Calculated properties

DFT-r2SCAN gives As4BaGe2Rh2 [P2_1/c] a net magnetic moment of 0.00 μB per atom.